DFT results

YZr3 (P-6m2) by PET-OMat-S (machine-learned potential) => B0 74 GPa
In4PAs2Sb (P-4m2) by PET-OMAD-S (machine-learned potential) => B0 52 GPa
NbZr₄ScSi₄ (#83) by DFT-PBEsol => B0 143 GPa
TiSc₂B₆ (#191) by DFT-r2SCAN => B0 214 GPa
NiY₂Ge (#38) by DFT-PBEsol => B0 84 GPa
Sr₃BSbO₃ (#194) by DFT-PBEsol => B0 57 GPa
Y2AsTe (R-3m) by DFT-PBEsol => B0 74 GPa
Zn₂SrCl₄F₂ (#12) by DFT-PBEsol => B0 39 GPa